Computed values

formula & symmetry & system & theory & remark & result & measured \\
\hline
Hf$_{3}$AlN & Cmcm & at 300 K & DFT-r2SCAN & metallic, and in good metals electrons carry most of the heat; the lattice part leaves out scattering by electrons, so may be too high & electronic thermal conductivity from the Wiedemann–Franz law at 300 K 24 W/m-K; lattice heat conductivity 20 W/m-K; lattice thermal conductivity κ$_{pure}$ of isotopically pure material 21 W/m-K; κ$_{L}$ at 100 nm grain size 11 W/m-K; thermal diffusivity of the lattice 9.0 mm²/s; C$_{V}$/V 2.19 MJ/(m³ K); heat-capacity-weighted anharmonic linewidth (% of frequency) 0.23 & Hf3AlN (phase not stated): thermal conductivity 11.7 W/(m K) (ceramic) \\
InS & R$\bar{3}$m & free holes & HSE06 + SOC & - & Seebeck coefficient at 900 K and a carrier concentration of 1e+18 cm⁻³ 610 μV/K; Seebeck coefficient at 900 K and a carrier concentration of 1e+19 cm⁻³ 412 μV/K; Seebeck coefficient at 900 K and a carrier concentration of 1e+20 cm⁻³ 221 μV/K; Seebeck coefficient at 900 K and a carrier concentration of 1e+21 cm⁻³ 72 μV/K & - \\